First-principles data

transition-state theory on r2SCAN+rVV10 gives the reaction [C6H6N]* + WOCl4 → Cl* + [C6H6N]WOCl3 at a full inhibitor layer of aniline (bound by aniline → C6H6N* + ½ H2; 4.5 per nm²) on clean TiN (100) facet (1.78 nm² cell, gas at 10 Pa) (remark: not checked against measurements; from a constrained structure, not a true saddle; in the adsorbed product the ligand only bridges to the surface; other bonds change too; the top may be a constrained point on the way into the layer; with estimated vibrations) a log10 kr (reverse reaction, kr in s⁻¹) at 400 °C of 4.0.

transition-state theory on optB88-vdW//r2SCAN+rVV10 gives the reaction Hf(MeCp)2Me2 → Hf(MeCp)2Me* + Me* (Hf(MeCp)2Me2 = dimethylbis(methylcyclopentadienyl)hafnium) at a full inhibitor layer of butanethiol (bound by BuSH → C4H9S* + ½ H2; 6.1 per nm²) on bare copper(111) (1.48 nm² cell, gas at 10 Pa) (remark: not checked against measurements; a higher saddle may lie on the way; a product has no bond to the surface, and might desorb; a surface atom is drawn up, over an unknown barrier; from a constrained structure, not a true saddle; the top may be a constrained point on the way into the layer; with estimated vibrations) a log10 kr (reverse reaction, kr in s⁻¹) at 250 °C of 0.8.

transition-state theory on r2SCAN+rVV10 gives the reaction C5H14NSi* → CH2* + C4H12NSi* at a full inhibitor layer of (dimethylamino)trimethylsilane (bound by SiMe3(NMe2) → SiC5H14N* + ½ H2; 2.0 per nm²) on bare tungsten(110) (1.48 nm² cell) (remark: this method missed its lab check on layers' densities and losses; the products may lie far above their lowest places; with estimated vibrations) a log10 kr (reverse reaction, kr in s⁻¹) at 250 °C of 8.7.